Formula & Case & Theory & Remark & Result \\
\hline
α-cristobalite SiO2(101) with 4.9 single silanols per nm², after adsorbing 0.6 HF per nm² & 1.63 nm² cell & HSE06//r2SCAN+rVV10 & - & highest occupied level of the slab (relative to vacuum) -9.15 eV; lowest unoccupied level of the slab (relative to vacuum) -1.50 eV \\
(2×1)-reconstructed Si(100) surface with each dimer atom capped by a single H & etch step (*Si)2(*SiH)CH + F2(g) → (*Si)2CHF + *SiHF (F2 breaking the C-Si dimer bond; C in place of the reacting Si atom), 1.18 nm² cell & r2SCAN+rVV10 & its k-points omit Γ, so the gap may be too wide; the product probably lies well above its usual form & highest occupied level of the slab (after the step, with any gaseous product gone, relative to vacuum) -5.38 eV; lowest unoccupied level of the slab (after the step, with any gaseous product gone, relative to vacuum) -3.67 eV \\
Si3N4 (amorphous, surface NH2: 4.3 nm⁻², surface NH: 4.3 nm⁻²) & etch step (*N)2(*NH)SiF + HF(g) → (*N)2SiF2 + *NH2 (HF breaking the Si-N back bond (to *NH)), at the Si that starts bonded to F at 1.61, N at 1.70, N at 1.78 and N at 1.82 Å, whose 1.70 Å bond breaks, 1.16 nm² cell & r2SCAN+rVV10 & one patch of a glass that a learned potential made; one site of one small amorphous model; the surface is metastable, as it has a lower form & highest occupied level of the slab (before the step, relative to vacuum) -4.75 eV; lowest unoccupied level of the slab (before the step, relative to vacuum) -0.89 eV \\